| Formula | Space group | Case | Theory | Remark | Hole conductivity effective mass (directional harmonic mean) [m₀] |
|---|---|---|---|---|---|
| C13H10N4O5 | C2 | ε_biax = +1.5% in the (010) plane | r²SCAN+D3(BJ)-ATM | doubtful | 4.617 |